* near-interface N dangling bond with two Si back-bonds at nitrided SiO$_{2}$ on Si$_{0.75}$Ge$_{0.25}$(110) strained to the Si lattice constant, 0.3 Å into the amorphous SiO2 from interface 2, total charge 0, reaction: N-H + H′2 → N-H′ + HH′: r2SCAN+rVV10 (remark: one path at one site in one model; the same calculation in HSE06 missed its lab check) energy of the initial state relative to the neutral passivated site alone and H2 in the gas 0.19 eV, energy of the transition state relative to the neutral passivated site alone and H2 in the gas 3.41 eV, energy of the final state relative to the neutral passivated site alone and H2 in the gas 0.20 eV